Simulation summary

At the r2SCAN+rVV10 level, anatase TiO2 co-doped with 1 Dy substituting for Ti and 1 interstitial H per 16 formula units (unstressed, most stable arrangement identified, Pm space group) (remark: not checked against measurements) shows an effective CN of Dy atoms of 5.9, a max. Dy displacement from ideal site of 0.01 Å, a max. O displacement from ideal site of 0.56 Å, a mean H–X distance (X = bonded atom) of 0.972 Å, a minimum H bond distance d_min of 0.972 Å and an effective CN of H atoms of 1.